rMS-RPBEl gives Nb5Ir [P2/m] a density of states within about 0.4 eV of the Fermi level of 0.761 states/eV per atom.